bare W(110) vs. amorphous Si3N4 (4.3 nm⁻² NH2, 4.3 nm⁻² NH), initial uptake of bis(cyclopentadienyl)dihydridomolybdenum after the inhibitor bis(dimethylamino)dimethylsilane (100 Pa; a full layer wherever it stays), under 10 Pa of precursor | transition-state theory on rev-vdW-DF2//r2SCAN+rVV10 (no better than guessing on published processes) (remark: this method missed its lab check on sticking probabilities; first steps on ideal surfaces, not a film's selectivity; one patch of a glass that a learned potential made; the slab has a lower form; this approach missed its lab check on selectivity; uptake on W(110) may be too high) | log10 of the uptake selectivity for W(110) over Si3N4 (ratio of rates) at 150 °C: 10.8 | log10 of the uptake selectivity for W(110) over Si3N4 (ratio of rates) at 250 °C: 8.8 | log10 of the uptake selectivity for W(110) over Si3N4 (ratio of rates) at 350 °C: 7.4